Relaxed structures from a DFT study of an Al vacancy near the interface of SiO2 on the polar faces of Al0.25Ga0.75N

They can include metastable forms and reference structures, such as a clean host or a free molecule. Learned potentials proposed many of the starting structures, and made any amorphous part.

A periodic cell (Al19Ga59H6N75O73Si33, charge -1), relaxed in r2SCAN:
265
Lattice="11.4786 0 0 -0.4415 11.4701 0 0.8757 -0.6175 24.9292" pbc="T T T"
N 8.506 7.237 0.498
N 2.304 8.897 0.469
N 4.632 11.114 0.612
N 9.413 4.218 0.694
N 3.298 5.778 0.746
N 0.178 6.503 0.731
N 5.427 7.991 0.709
N 6.252 4.95 0.758
N 7.8 10.381 0.84
N 1.887 0.463 0.886
N 10.38 1.194 0.937
N 7.233 1.969 0.877
N 1.044 3.454 0.854
N 10.778 9.627 0.867
N 4.142 2.761 0.96
Ga 3.756 0.915 1.328
Ga 8.042 5.465 1.282
Ga 1.929 7.092 1.343
Ga 10.309 7.768 1.262
Ga 7.233 8.571 1.323
Ga 4.091 9.35 1.265
Al 1.075 10.111 1.344
Ga 6.81 0.146 1.357
Ga 9.023 2.459 1.428
Ga 11.167 4.759 1.375
Al 5.025 6.226 1.406
Al 9.498 10.914 1.447
Al 0.601 1.722 1.471
Ga 5.914 3.233 1.528
Ga 2.791 4.036 1.46
N 10.285 7.776 3.218
N 6.794 0.155 3.3
N 3.739 0.931 3.295
N 0.63 1.719 3.329
N 11.185 4.748 3.299
N 8.051 5.503 3.265
N 5.026 6.274 3.288
N 1.988 7.082 3.316
N 7.178 8.543 3.261
N 4.106 9.281 3.277
N 1.123 10.033 3.263
N 9.451 10.862 3.314
N 8.986 2.471 3.366
N 5.915 3.268 3.437
N 2.811 4.061 3.378
Ga 1.959 0.41 3.873
Ga 10.335 1.188 3.942
Ga 8.539 7.275 3.916
Al 5.445 8.03 3.87
Ga 10.775 9.546 3.862
Ga 7.67 10.331 3.918
Ga 4.589 11.096 3.909
Ga 7.222 1.941 3.983
Ga 4.119 2.739 3.992
Ga 1.043 3.515 3.984
Ga 9.424 4.276 3.966
Al 6.331 5.04 3.959
Al 3.27 5.813 4.008
Ga 0.188 6.539 3.987
Al 2.388 8.79 4.037
N 1.933 0.484 5.81
N 3.373 5.722 5.824
N 5.457 8.067 5.769
N 10.741 9.568 5.805
N 10.328 1.167 5.879
N 7.212 1.903 5.919
N 4.122 2.701 5.935
N 1.011 3.53 5.919
N 9.467 4.238 5.916
N 6.385 5.019 5.853
N 0.037 6.467 5.857
N 8.517 7.303 5.868
N 7.627 10.363 5.876
N 4.661 11.124 5.865
N 2.47 9.017 5.973
Al 4.27 9.367 6.374
Ga 0.982 10.198 6.355
Ga 9.424 10.835 6.437
Al 6.801 0.162 6.478
Ga 3.714 0.899 6.46
Ga 0.616 1.733 6.474
Ga 8.992 2.453 6.468
Ga 5.905 3.249 6.499
Ga 2.795 4.095 6.498
Al 11.211 4.798 6.49
Ga 8.122 5.507 6.529
Ga 5.001 6.275 6.505
Ga 10.336 7.757 6.452
Ga 7.195 8.544 6.489
Ga 2.391 8.76 8.033
N 4.251 9.256 8.296
N 1.035 10.127 8.35
N 6.776 0.13 8.379
N 3.669 0.905 8.432
N 0.653 1.621 8.425
N 8.991 2.411 8.397
N 11.233 4.736 8.412
N 10.279 7.78 8.428
N 9.431 10.791 8.382
N 5.871 3.24 8.473
N 2.813 4.013 8.477
N 8.061 5.452 8.504
N 5.085 6.248 8.547
N 7.15 8.491 8.466
Al 4.115 2.7 8.947
Al 1.943 0.366 8.981
Ga 10.317 1.122 8.96
Ga 7.217 1.92 9.032
Ga 10.773 9.539 9.006
Ga 7.654 10.29 8.988
Ga 4.566 11.043 8.968
Ga 1.047 3.417 9.087
Ga 9.441 4.181 9.052
Ga 11.533 6.518 9.102
Ga 8.511 7.248 9.12
Al 5.436 8.006 9.117
Al 6.35 4.949 9.157
Ga 3.379 5.701 9.235
N 2.063 7.382 9.302
N 2.298 8.356 10.652
N 4.083 2.632 10.799
N 1.955 0.27 10.937
N 10.29 1.066 10.872
N 7.676 10.241 10.919
N 7.245 1.846 10.982
N 0.984 3.219 11.036
N 9.412 4.026 10.972
N 11.521 6.371 11.009
N 10.788 9.481 11.018
N 4.508 10.912 10.971
N 6.327 4.87 11.131
N 8.507 7.196 11.07
N 5.341 7.985 11.118
N 3.228 5.561 11.218
Al 1.805 6.7 11.272
Ga 1.144 9.885 11.336
Ga 3.756 0.872 11.363
Ga 6.765 0.05 11.526
Al 3.917 9.168 11.473
Ga 9.431 10.771 11.451
Al 0.533 1.435 11.573
Al 9.001 2.288 11.579
Ga 5.824 3.017 11.603
Ga 11.16 4.544 11.611
Ga 8.166 5.355 11.691
Ga 7.195 8.493 11.688
Ga 2.748 3.729 11.757
Ga 10.269 7.685 11.807
Ga 5.009 6.136 11.872
O 2.637 9.445 12.883
O 5.161 2.012 13.078
O 11.674 0.806 13.173
O 6.928 -0.116 13.296
O 9.314 2.047 13.27
H 2.727 3.468 13.257
O 11.47 5.03 13.342
H 10.475 7.906 13.309
O 8.78 5.268 13.393
O 7.481 8.855 13.459
O 5.104 6.007 13.698
O 9.032 10.966 13.898
Si 10.28 0.98 13.996
Si 7.451 10.342 14.072
Si 10.147 5.193 14.237
Si 2.965 9.232 14.549
Si 5.264 2.294 14.671
O 3.417 7.705 14.661
O 6.425 3.444 14.819
O 4.194 10.243 14.754
Si 4.219 6.332 15.002
O 3.786 2.714 15.189
O 3.033 5.229 15.22
O 10.171 6.506 15.223
O 10.163 3.953 15.268
O 10.681 1.417 15.505
O 5.68 1.04 15.597
O 6.762 10.339 15.558
O 1.19 3.224 15.704
O 1.814 9.465 15.671
Si 2.725 3.749 15.821
Si 5.254 10.914 15.798
O 7.793 5.574 15.921
Si 11.105 2.908 16.028
Si 7.164 4.065 16.118
Si 8.989 6.647 16.301
O 5.079 6.539 16.397
O 8.641 8.241 16.473
O 10.915 9.632 16.598
O 8.178 2.989 16.765
Si 0.969 9.366 17.079
O 5.983 4.244 17.221
Si 9.468 9.378 17.297
O 4.703 10.533 17.27
O 3.022 3.814 17.386
O 8.624 10.746 17.546
O 10.668 3.004 17.602
Si 5.62 5.735 17.733
O 9.497 6.188 17.77
O 1.085 7.93 17.872
Si 9.108 2.941 18.099
O 1.455 10.526 18.134
O 6.951 6.264 18.542
Si 5.31 -0.463 18.816
Si 3.132 4.612 18.761
O 4.412 5.613 18.791
O 9.84 8.882 18.797
Si 8.445 0.01 18.879
O 8.87 1.559 18.88
O 1.822 5.543 18.94
O 6.864 -0.117 18.982
Si 8.471 5.77 18.954
O 4.487 0.919 19.059
O 8.639 4.155 19.084
Si 1.392 7.072 19.248
Si 1.66 -0.398 19.667
O 3.338 3.42 19.816
O 4.412 9.766 19.77
O 2.099 1.139 19.91
O 2.642 7.789 19.973
O 11.14 10.89 20.025
Si 3.571 1.841 20.052
Si 9.925 9.836 20.117
O 8.595 10.735 20.195
O 8.94 6.492 20.312
O 11.597 6.915 20.259
Si 3.246 9.105 20.696
O 2.056 10.203 20.739
Si 10.217 7.151 21.068
O 10.07 8.752 21.284
O 4.332 1.875 21.47
O 5.793 -0.231 22.1
O 3.632 8.684 22.218
Si 5.255 1.193 22.591
O 10.126 6.518 22.583
O 6.153 8.689 23.172
O 6.457 1.991 23.336
O 5.353 4.236 23.262
O 11.49 4.348 23.292
O 1.558 7.373 23.259
O 10.227 1.981 23.378
O 8.789 4.15 23.381
O 2.766 4.764 23.353
O 7.413 6.319 23.415
O 1.567 0.93 23.508
O 8.214 -0.506 23.569
O 4.691 6.664 23.557
Si 2.713 8.433 23.564
O 8.757 8.394 23.552
Ga 6.028 10.424 23.557
O 10.353 10.415 23.604
O 4.144 0.718 23.748
Ga 7.028 3.767 23.747
Ga 1.208 5.631 23.721
Si 8.972 6.809 23.694
O 2.045 9.928 23.652
Si 10.223 3.524 23.809
Ga 11.298 0.655 23.896
Si 4.21 5.133 23.881
Si 6.159 7.293 23.865
Si 8.884 9.918 24
Si 2.735 -0.001 24.056
H 8.073 1.33 24.781
H 1.953 2.835 24.759
H 11.62 9.099 24.774
H 5.1 2.193 24.876

A periodic cell (Al19Ga59H6N75O73Si33, charge +2, net moment 1 μB), relaxed in r2SCAN:
265
Lattice="11.4786 0 0 -0.4415 11.4701 0 0.8757 -0.6175 24.9292" pbc="T T T"
N 2.277 8.867 0.446
N 8.458 7.191 0.48
N 4.598 11.091 0.588
N 9.365 4.174 0.71
N 0.128 6.476 0.743
N 5.39 7.938 0.704
N 6.198 4.922 0.778
N 3.257 5.748 0.76
N 10.729 9.593 0.827
N 7.758 10.337 0.838
N 1.858 0.446 0.868
N 10.349 1.156 0.931
N 7.192 1.927 0.872
N 1.019 3.426 0.885
N 4.092 2.736 0.988
Ga 7.989 5.429 1.249
Ga 1.903 7.082 1.241
Ga 10.238 7.755 1.17
Ga 4.077 9.329 1.209
Ga 6.768 0.101 1.337
Ga 3.721 0.875 1.304
Ga 11.117 4.709 1.31
Ga 7.185 8.534 1.294
Al 1.028 10.099 1.26
Ga 8.981 2.4 1.401
Al 4.977 6.197 1.412
Al 9.457 10.879 1.419
Al 0.57 1.676 1.453
Ga 5.881 3.19 1.509
Ga 2.762 4.02 1.484
N 10.217 7.769 3.189
N 4.093 9.251 3.207
N 1.072 10.019 3.178
N 6.759 0.108 3.296
N 3.707 0.885 3.293
N 0.606 1.676 3.325
N 11.138 4.714 3.314
N 7.991 5.469 3.258
N 4.933 6.24 3.347
N 1.923 7.066 3.289
N 7.129 8.501 3.257
N 9.423 10.817 3.302
N 8.951 2.422 3.354
N 5.885 3.226 3.431
N 2.783 4.063 3.446
Ga 0.117 6.533 3.629
Ga 10.771 9.54 3.833
Ga 1.933 0.35 3.871
Ga 10.305 1.141 3.915
Ga 1.01 3.45 3.95
Ga 9.341 4.224 3.911
Al 6.273 4.996 3.939
Ga 8.469 7.241 3.877
Al 5.394 8.019 3.871
Al 2.367 8.828 3.907
Ga 7.641 10.293 3.9
Ga 4.558 11.041 3.912
Ga 7.185 1.885 3.963
Ga 4.104 2.675 3.955
Al 3.176 5.831 3.975
N 2.479 8.944 5.748
N 1.928 0.37 5.822
N 6.283 4.989 5.844
N 8.496 7.24 5.84
N 5.412 8.031 5.794
N 10.786 9.501 5.788
N 10.315 1.113 5.86
N 7.18 1.85 5.907
N 4.104 2.676 5.903
N 0.984 3.459 5.889
N 9.399 4.201 5.87
N 7.629 10.315 5.87
N 4.632 11.047 5.885
N 3.111 5.887 6.064
Ga 10.225 7.801 6.449
Al 4.148 9.293 6.43
Ga 1.09 10.016 6.422
Ga 9.434 10.781 6.441
Al 6.778 0.097 6.489
Ga 3.701 0.828 6.474
Ga 0.608 1.591 6.483
Ga 8.956 2.363 6.464
Ga 5.895 3.188 6.512
Ga 2.749 3.876 6.537
Al 11.1 4.525 6.507
Ga 8.058 5.463 6.528
Ga 7.166 8.532 6.504
Ga 5.065 6.299 6.601
N 2.089 6.612 6.678
N 2.106 6.755 8.023
N 11.214 4.633 8.339
N 6.793 0.085 8.388
N 3.699 0.853 8.433
N 0.673 1.55 8.424
N 9.003 2.36 8.381
N 2.839 3.861 8.438
N 10.327 7.749 8.37
N 4.224 9.196 8.356
N 1.094 10.057 8.402
N 9.471 10.742 8.376
N 5.894 3.205 8.464
N 8.073 5.421 8.475
N 7.173 8.465 8.467
N 5.141 6.224 8.557
Ga 0.132 6.428 8.886
Ga 2.436 8.78 8.863
Ga 10.331 1.071 8.992
Ga 7.234 1.88 9.049
Al 4.162 2.619 8.975
Ga 9.425 4.13 9.043
Ga 7.696 10.267 9.019
Ga 4.595 11.025 9.039
Al 1.99 0.34 9.06
Ga 1.063 3.338 9.087
Ga 3.401 5.589 9.081
Ga 8.54 7.216 9.11
Ga 10.814 9.531 9.081
Al 6.38 4.91 9.176
Al 5.471 7.996 9.188
N 4.124 2.692 10.802
N 0.229 6.45 10.784
N 2.397 8.614 10.783
N 10.334 1.082 10.888
N 9.475 4.069 10.938
N 7.737 10.26 10.93
N 2.032 0.35 11.003
N 7.29 1.883 10.992
N 1.027 3.265 11.012
N 3.245 5.684 11.024
N 8.591 7.216 11.04
N 4.565 10.986 11.019
N 6.364 4.894 11.12
N 10.866 9.55 11.066
Al 1.919 6.906 11.25
N 5.387 8.047 11.157
Ga 6.831 0.075 11.539
Ga 11.237 4.638 11.521
Ga 3.849 0.967 11.554
Al 0.582 1.485 11.586
Al 9.058 2.33 11.579
Ga 5.859 3.044 11.62
Al 3.977 9.292 11.643
Ga 1.221 10.009 11.583
Ga 9.469 10.802 11.586
Ga 2.789 3.843 11.684
Ga 8.206 5.38 11.68
Ga 10.384 7.715 11.721
Ga 7.266 8.515 11.703
Ga 5.034 6.184 11.826
O 5.092 1.917 13.039
O 2.658 9.685 13.049
O 11.737 0.871 13.187
H 2.836 3.78 13.2
O 11.455 5.203 13.222
H 10.675 7.801 13.222
O 6.972 -0.117 13.301
O 9.352 2.086 13.261
O 8.767 5.242 13.372
O 7.573 8.864 13.466
O 5.025 5.982 13.633
O 9.109 10.99 13.753
Si 10.328 1.033 13.987
Si 7.518 10.354 14.068
Si 10.158 5.242 14.186
O 3.312 7.674 14.535
Si 5.241 2.247 14.655
O 6.42 3.391 14.727
Si 3.005 9.248 14.654
O 4.368 10.068 14.854
Si 4.16 6.336 14.954
O 3.771 2.707 15.138
O 10.241 3.975 15.169
O 3.011 5.215 15.227
O 10.15 6.547 15.169
O 10.664 1.428 15.509
O 5.657 0.997 15.571
O 6.899 10.405 15.57
O 1.199 3.194 15.671
Si 2.722 3.731 15.823
O 7.786 5.591 15.842
O 1.895 9.494 15.793
Si 5.359 10.886 15.851
Si 11.112 2.93 16.011
Si 7.15 4.079 16.025
O 5.048 6.599 16.316
Si 8.976 6.665 16.266
O 8.661 8.261 16.482
O 10.941 9.645 16.625
O 8.171 3.023 16.698
O 5.936 4.281 17.085
Si 0.981 9.373 17.154
Si 9.492 9.384 17.327
O 4.831 10.535 17.328
O 3.002 3.776 17.387
O 10.645 3.067 17.563
Si 5.599 5.767 17.641
O 8.638 10.742 17.589
O 9.483 6.173 17.724
O 1.08 7.918 17.904
Si 9.083 2.967 18.052
O 1.46 10.521 18.216
O 6.933 6.279 18.455
Si 3.144 4.609 18.744
O 4.403 5.635 18.707
O 8.88 1.584 18.836
O 9.881 8.897 18.828
Si 8.479 0.031 18.916
Si 8.439 5.776 18.901
Si 4.924 11 18.881
O 8.585 4.162 19.043
O 1.835 5.532 18.967
O 6.903 -0.094 19.096
O 4.5 0.889 19.108
Si 1.385 7.055 19.271
Si 1.691 -0.375 19.737
O 3.405 3.436 19.808
O 4.456 9.726 19.79
O 2.105 1.175 19.941
O 2.606 7.805 20.016
Si 3.588 1.853 20.062
O 11.192 10.866 20.148
Si 9.953 9.838 20.158
O 8.655 10.78 20.234
O 8.903 6.493 20.27
O 11.58 6.881 20.271
Si 3.265 9.109 20.705
O 2.142 10.268 20.803
Si 10.182 7.129 21.037
O 10.04 8.722 21.31
O 4.327 1.902 21.499
O 5.765 -0.24 22.085
O 3.626 8.667 22.241
Si 5.238 1.182 22.593
O 10.085 6.464 22.555
O 6.118 8.651 23.194
O 5.299 4.164 23.287
O 11.459 4.293 23.333
O 1.515 7.348 23.27
O 6.445 1.948 23.378
O 10.16 1.934 23.406
O 8.751 4.138 23.422
O 2.712 4.716 23.391
O 7.365 6.262 23.396
O 1.53 0.921 23.516
Si 2.676 8.412 23.538
Ga 6.001 10.396 23.516
O 8.187 -0.543 23.571
O 4.652 6.609 23.556
O 8.713 8.339 23.561
O 10.324 10.364 23.626
Ga 6.988 3.728 23.733
Ga 1.157 5.607 23.675
Si 8.927 6.75 23.653
O 1.992 9.898 23.677
O 4.122 0.692 23.752
Si 10.177 3.478 23.813
Si 6.12 7.242 23.848
Ga 11.262 0.611 23.864
Si 4.169 5.085 23.874
Si 2.706 -0.017 24.031
Si 8.845 9.868 23.986
H 11.547 9.084 24.735
H 8.024 1.286 24.775
H 1.953 2.807 24.788
H 5.031 2.182 24.901

A periodic cell (Al19Ga59H6N75O73Si33, charge +2, net moment 1 μB), relaxed in r2SCAN:
265
Lattice="11.4786 0 0 -0.4415 11.4701 0 0.8757 -0.6175 24.9292" pbc="T T T"
N 2.295 8.833 0.4
N 8.48 7.161 0.463
N 0.109 6.425 0.617
N 5.426 7.926 0.646
N 4.624 11.059 0.561
N 9.385 4.141 0.652
N 6.232 4.886 0.726
N 3.292 5.708 0.685
N 1.04 3.39 0.841
N 10.751 9.555 0.824
N 7.784 10.321 0.825
N 1.875 0.406 0.861
N 10.372 1.13 0.915
N 7.214 1.896 0.854
N 4.122 2.697 0.961
Ga 1.87 7.014 1.099
Ga 4.104 9.291 1.133
Ga 8.023 5.397 1.221
Ga 10.271 7.704 1.167
Al 1.047 10.058 1.224
Ga 6.791 0.075 1.318
Ga 3.743 0.839 1.267
Ga 11.133 4.685 1.271
Al 5.023 6.179 1.319
Ga 7.227 8.511 1.258
Al 0.589 1.649 1.432
Ga 9.005 2.381 1.374
Ga 2.783 3.982 1.407
Al 9.484 10.853 1.403
Ga 5.909 3.167 1.478
N 1.891 6.999 3.068
N 11.151 4.67 3.235
N 8.022 5.449 3.23
N 10.264 7.728 3.162
N 7.193 8.492 3.216
N 4.128 9.211 3.187
N 1.119 9.965 3.195
N 6.775 0.082 3.285
N 3.726 0.855 3.272
N 0.637 1.642 3.31
N 8.966 2.396 3.33
N 4.999 6.243 3.253
N 9.461 10.796 3.289
N 5.903 3.21 3.403
N 2.81 4.045 3.401
Al 3.208 5.848 3.705
Al 2.392 8.68 3.658
Ga 1.956 0.32 3.838
Ga 0.135 6.473 3.765
Al 5.489 8.007 3.832
Ga 10.784 9.491 3.816
Ga 10.322 1.126 3.896
Ga 7.204 1.869 3.948
Ga 4.126 2.656 3.913
Ga 1.016 3.444 3.898
Ga 9.375 4.201 3.896
Al 6.305 4.981 3.899
Ga 8.524 7.22 3.866
Ga 7.676 10.278 3.883
Ga 4.576 11.015 3.878
N 3.309 6.785 5.51
N 3.001 8.008 5.501
N 11.419 6.368 5.716
N 1.95 0.336 5.809
N 10.317 1.117 5.845
N 0.981 3.44 5.848
N 6.281 4.992 5.807
N 8.567 7.237 5.83
N 5.623 8.072 5.759
N 10.777 9.505 5.785
N 7.172 1.84 5.892
N 4.126 2.612 5.866
N 9.419 4.193 5.854
N 7.648 10.337 5.853
N 4.598 10.961 5.862
Al 6.778 0.091 6.488
Ga 3.729 0.77 6.506
Ga 0.567 1.626 6.49
Ga 8.96 2.388 6.465
Ga 5.907 3.197 6.508
Al 11.149 4.654 6.476
Ga 8.09 5.466 6.52
Ga 10.316 7.751 6.492
Ga 7.308 8.539 6.528
Al 4.363 9.213 6.503
Ga 9.4 10.81 6.462
Ga 2.693 3.589 6.582
Ga 5.155 6.372 6.564
Ga 0.773 10.282 6.618
N 11.189 4.646 8.335
N 6.779 0.101 8.38
N 3.698 0.875 8.44
N 0.677 1.577 8.418
N 8.993 2.371 8.377
N 5.887 3.227 8.448
N 2.836 3.887 8.401
N 10.292 7.78 8.414
N 4.221 9.225 8.359
N 1.076 10.111 8.449
N 9.475 10.763 8.39
N 8.056 5.443 8.465
N 5.107 6.256 8.498
N 7.171 8.49 8.479
N 1.941 6.931 8.751
Ga 2.418 8.763 8.918
Ga 10.323 1.097 9.019
Al 4.169 2.652 8.996
Ga 3.334 5.66 9.049
Ga 0.095 6.441 8.972
Ga 7.688 10.289 9.047
Al 1.994 0.395 9.129
Ga 7.23 1.9 9.055
Ga 1.015 3.397 9.102
Ga 9.422 4.153 9.05
Ga 8.536 7.235 9.148
Ga 4.593 11.042 9.081
Al 6.356 4.944 9.169
Al 5.463 8.014 9.209
Ga 10.774 9.519 9.172
N 4.108 2.727 10.806
N 2.399 8.759 10.848
N 10.327 1.118 10.906
N 9.449 4.1 10.946
N 11.597 6.487 10.902
Al 1.902 6.965 10.857
N 7.728 10.296 10.949
N 2.022 0.409 11.044
N 7.276 1.918 10.993
N 1.007 3.319 11.012
N 3.253 5.696 11.023
N 4.561 11.032 11.044
N 6.337 4.933 11.11
N 8.551 7.244 11.071
N 10.857 9.585 11.13
N 5.364 8.084 11.163
Ga 6.823 0.115 11.558
Ga 3.844 1.018 11.601
Al 0.574 1.547 11.613
Al 9.044 2.372 11.593
Ga 5.841 3.089 11.616
Ga 11.211 4.695 11.573
Ga 9.461 10.836 11.629
Ga 2.77 3.918 11.697
Ga 8.178 5.408 11.696
Ga 7.239 8.539 11.722
Al 3.955 9.342 11.697
Ga 1.224 10.054 11.655
Ga 4.973 6.21 11.84
Ga 10.36 7.721 11.81
O 5.07 1.957 13.049
O 2.671 9.78 13.131
O 11.728 0.929 13.211
H 2.798 3.728 13.204
O 6.971 -0.051 13.322
O 9.334 2.121 13.276
O 11.397 5.094 13.314
H 10.487 7.882 13.324
O 8.705 5.235 13.4
O 7.531 8.915 13.482
O 5.007 6.031 13.654
O 9.106 11.026 13.751
Si 10.317 1.076 14.004
Si 7.509 10.405 14.078
Si 10.088 5.213 14.233
O 3.293 7.711 14.619
Si 5.204 2.274 14.673
Si 3.01 9.287 14.706
O 6.387 3.409 14.771
O 4.405 10.059 14.903
Si 4.141 6.365 14.981
O 3.725 2.718 15.147
O 10.102 6.537 15.198
O 10.137 3.977 15.262
O 3 5.234 15.255
O 10.642 1.445 15.535
O 5.619 1.021 15.584
O 6.924 10.476 15.592
O 1.152 3.242 15.707
Si 2.688 3.753 15.839
O 1.895 9.561 15.838
O 7.756 5.583 15.904
Si 5.373 10.919 15.874
Si 11.071 2.948 16.055
Si 7.12 4.071 16.08
O 5.041 6.601 16.347
Si 8.948 6.662 16.309
O 8.638 8.262 16.531
O 10.917 9.66 16.647
O 8.123 3.001 16.766
O 5.908 4.277 17.141
Si 0.961 9.4 17.172
O 2.99 3.772 17.405
Si 9.474 9.39 17.361
O 4.861 10.571 17.355
O 10.619 3.056 17.615
O 8.616 10.742 17.645
Si 5.581 5.773 17.672
O 9.464 6.175 17.767
O 1.07 7.936 17.907
Si 9.058 2.962 18.104
O 1.42 10.539 18.255
O 6.911 6.281 18.501
O 4.38 5.646 18.738
Si 3.128 4.614 18.754
Si 5.362 -0.443 18.905
O 8.879 1.584 18.907
Si 8.416 5.775 18.939
O 9.89 8.908 18.86
Si 8.467 0.035 18.972
O 1.817 5.54 18.964
O 4.478 0.905 19.129
O 8.564 4.164 19.092
O 6.89 -0.063 19.164
Si 1.376 7.064 19.263
Si 1.668 -0.361 19.773
O 3.382 3.449 19.835
O 4.443 9.738 19.787
O 2.082 1.189 19.977
O 2.593 7.815 20.019
Si 3.565 1.867 20.081
Si 9.947 9.841 20.195
O 11.176 10.882 20.213
O 8.89 6.497 20.307
O 11.577 6.884 20.268
O 8.638 10.765 20.284
Si 3.257 9.119 20.695
O 2.136 10.278 20.825
Si 10.188 7.128 21.041
O 10.044 8.716 21.337
O 4.304 1.898 21.524
O 5.788 -0.244 22.048
O 3.644 8.684 22.23
Si 5.237 1.158 22.58
O 10.132 6.452 22.563
O 6.147 8.634 23.129
O 5.344 4.159 23.195
O 11.48 4.21 23.233
O 1.543 7.309 23.21
O 2.737 4.703 23.325
O 6.434 1.917 23.389
O 10.155 1.876 23.378
O 8.771 4.095 23.355
O 7.401 6.237 23.358
O 1.551 0.898 23.507
O 4.686 6.591 23.505
Si 2.677 8.389 23.499
Ga 6.033 10.375 23.462
O 8.215 -0.565 23.552
Ga 1.144 5.558 23.575
Si 8.958 6.726 23.643
O 8.722 8.314 23.567
O 10.355 10.329 23.624
O 4.142 0.623 23.745
Ga 7.014 3.698 23.682
O 1.966 9.86 23.676
Ga 11.281 0.582 23.842
Si 10.191 3.43 23.754
Si 4.201 5.059 23.792
Si 6.156 7.224 23.784
Si 2.712 -0.059 24.017
Si 8.871 9.846 23.974
H 1.963 2.752 24.744
H 11.57 9.048 24.732
H 8.049 1.255 24.756
H 5.091 2.133 24.873
